We ran DFT-PBE on Co4IrMnTa2 [No. 123] and found that its E_form is -0.3 eV atom⁻¹.

When AcLiSe2 [No. 166] is calculated with DFT (r2SCAN), the theoretical density is 5.78 g/cc, the formation energy ΔEcp relative to the most competing phases is 76 meV/atom and the crystal binding energy relative to isolated atoms is 4.49 eV atom⁻¹.

When Be13Gd [No. 226] is calculated with r²SCAN+rVV10 (remark: the magnetic order is undecided), the maximum magnetic moment on an individual atom is 7.12 μB, the magnetization is 0.65 T and the absolute DOS spin polarization at EF is 8 %.

When Sr8Ni [I-4m2] is calculated with DFT (r2SCAN), the volume is 51 Å³/atom.

We ran DFT-PBE on B4Os2Ta3Y [No. 47] and found that its theoretical density is 13.58 g/cc, its formation energy ΔEcp relative to the most competing phases is 95 meV/atom, its crystal binding energy relative to isolated atoms is 7.60 eV atom⁻¹ and its density of states at the Fermi level is 0.42 per eV per atom.

When BeHfF6 [Fm-3m] is calculated with DFT (r2SCAN), the theoretical density is 4.78 g/cc, the formation energy ΔEcp relative to the most competing phases is 125 meV/atom and the crystal binding energy relative to isolated atoms is 5.66 eV atom⁻¹.

We ran DFT (r2SCAN) on Gd2InSn [I4/mmm] and found that its maximum magnetic moment on an individual atom is 7.48 μB, its magnetization is 0.00 T, its absolute DOS spin polarization at EF is 0.0 % and its E(lowest non-FM order) − E(FM) is -30 meV per magnetic atom.

We ran DFT (r2SCAN) on C15b Laves phase Cu4MgSn and found that its K0 is 116 GPa.

When GaGeMn [No. 129] is calculated with DFT (r2SCAN), the K0 is 76 GPa.

We ran DFT-PBE on N3NbTh [No. 62] and found that its calculated E_gap is 0.4 eV.

We ran DFT-PBE on Ba3Ho4O9 [R32] (remark: 4f levels left out) and found that its calculated Eg^dir is 3.37 eV.

When AgFe5O8 [R-3m] is calculated with r²SCAN+U, the E_form is -1.4 eV atom⁻¹.

When AcCl2F [No. 194] is calculated with r²SCAN+rVV10, the frequency of the lowest Γ-point optical mode is 28 cm^-1 and the ω_max(Γ) with LO–TO splitting is 372 cm^-1.

We ran r²SCANh on stannite CuGaSe4Zn2 [No. 121] and found that its net spin moment is 0.0 μB/atom.

When Pt4Cd3Zn [P4/mmm] is calculated with DFT (r2SCAN), the volume is 16 Å³/atom.

When O4RhSb [No. 109] is calculated with the RPA on formation and cohesion (on PBEsol's orbitals), the random-phase-approximation (RPA) formation energy is -1.21 eV atom⁻¹ and the cohesive energy in the random-phase approximation is 4.16 eV atom⁻¹.

We ran r²SCAN+U on MnPd3O4 [Cmmm] and found that its E_form is -1.0 eV atom⁻¹.

When Ag3BHf5 [No. 193] is calculated with r²SCAN+rVV10, the E_form is -0.1 eV atom⁻¹.

We ran hybrid DFT (HSE06) on H2PdRb2 [No. 139] and found that its calculated E_gap is 1.8 eV.

When BaHg2Sn2 [No. 129] is calculated with DFT (r2SCAN), the net spin moment is 0.0 μB/atom.

When ordered Cs0.2Li0.8I0.6Cl0.4 [No. 115] is calculated with r²SCAN+rVV10, the volume is 28 Å³/atom.

When F6GaMn [No. 10] is calculated with r²SCAN+U, the theoretical density is 3.74 g/cc.

When KNa2PS4 [I-42m] is calculated with AFQMC on cohesion (with the RPA's size correction), the AFQMC atomization energy per atom is 3.44 eV atom⁻¹ and the correlation fraction of the cohesive energy (E_coh^corr/E_coh) is 40 %.

We ran DFT-PBE on BaReN3 [Pbcm] and found that its volume is 18 Å³/atom.

When BaBr6Sn2 [No. 162] is calculated with HSEsol, the calculated E_gap is 3.3 eV.

We ran r²SCAN+D4 on Br3Cl6P [No. 1] and found that its volume is 32 Å³/atom.

When H13Mg2V4 [No. 10] is calculated with DFT-PBE, the theoretical density is 3.63 g/cc, the formation energy ΔEcp relative to the most competing phases is 46 meV/atom, the crystal binding energy relative to isolated atoms is 2.99 eV atom⁻¹ and the density of states at the Fermi level is 0.18 per eV per atom.

When Br3PbRb [No. 62] is calculated with HSE06 with spin-orbit coupling, the calculated E_gap is 3.1 eV.

We ran PBE force theorem, Monte Carlo on H6Mn2Sr [No. 109] (transition: Curie) and found that its TC (magnetic force theorem) is 700 K.

We ran HSEsol on Sr2CdP2 [Cmc21] and found that its volume is 26 Å³/atom.

When raspite (PbWO4) [P21/c] is calculated with an optimally tuned hybrid (PBE-based), the tuned amount of Fock exchange in the short range is 22.4 % and the Wannier spread Ω of the orbital used for tuning is 1.20 Å².

When chalcopyrite CuGaS2 is calculated with r²SCANh, the calculated E_gap is 2.0 eV. In experiments on CuGaS2 (I-42d), the band gap is 2.5 eV (chalcopyrite, 298 K).